Within r2SCAN meta-GGA, a (100) slab of cubic Zr2RuCd (space group No. 225) is found to have an E_surf of 0.98 J/m².